Simulation summary

the gas-phase reaction SiH3OCH(CH2N(CH3)2)(CH3) → Hdmap + SiH2 (Hdmap: 1-dimethylamino-2-propanol) was studied in r2SCAN+rVV10//PBE0-D3(BJ) (remark: the same calculation in ωB97M-V missed its lab check on main-group barriers; the saddle lies below the separated products), where its activation enthalpy at 298 K (one step) equals 247.5 kJ/mol.
the gas-phase reaction MoCl5 + Si(OH)(NH2)3 → Mo(OSi(NH2)3)Cl4 + HCl (second reactant: a molecular model of a silanol on nitride; surface modeled: silicon nitride) was studied in ωB97M-V//ωB97X-D3(BJ) (remark: not checked against measurements), where its activation enthalpy at 298 K (from separated reactants, doublet path) equals -14.7 kJ/mol.
Within PBE0-D3(BJ), the gas-phase reaction ZnMe(NHiPr) → ZnHMe + HN=CMe2 (remark: not checked against measurements) is found to have an activation enthalpy at 298 K (one step) of 154.9 kJ/mol and an activation entropy at 298 K and 1 bar (one step) of -16 J/(mol K).
Within PBE0-D3(BJ), the gas-phase reaction CH2CHOH → CH2CO + H2 (remark: the same calculation in ωB97M-V missed its lab check on main-group barriers) is found to have an activation enthalpy at 298 K (one step) of 337.3 kJ/mol and an activation entropy at 298 K and 1 bar (one step) of 1 J/(mol K).